We ran DFT (PBEsol) on Ga4GeO4 [I-4] (remark: doubtful) and found that its mean electronic dielectric constant ε_∞ is 6.595 and its long-wavelength refractive index n_∞ averaged over polarisation directions is 2.568.
When Cs₃SbTe₃ [R3m] is calculated with DFT (PBEsol) (remark: doubtful), the mean electronic dielectric constant ε_∞ is 5.464 and the long-wavelength refractive index n_∞ averaged over polarisation directions is 2.338.